* substitutional N at the O site in low-density amorphous InGaZnO₄ (ρ = 5.24 g/cm³), average over sites: HSE06 (relaxed in HSE06) (remark: a learned potential made the glass; not checked against measurements, and a related check on crystals missed) effective Hubbard correlation energy U of the defect 0.49 eV